At the r²SCAN+rVV10 level, monoclinic Ag16Be8Sn8Te32Cl (Cm) (NM calculation) shows a formation energy of -0.2 eV per atom.
According to r2SCAN, a (001) slab of orthorhombic intermetallic La3Mg4Rh4 (Immm) has a work function of 3.2 eV.
At the RPBE level, a (100) slab of monoclinic Pt6Si5 (platinum silicide) (P21/m) shows a surface energy of 1.2 J/m².
At the r2SCAN level, rhombohedral Hf2Ta2C3 (hafnium tantalum carbide) (R-3m) shows a density of 13.73 g/cm³, an energy above competing phases of 3 meV/atom, a cohesive energy of 8.27 eV/atom and a states at Fermi level of 0.22 per eV per atom.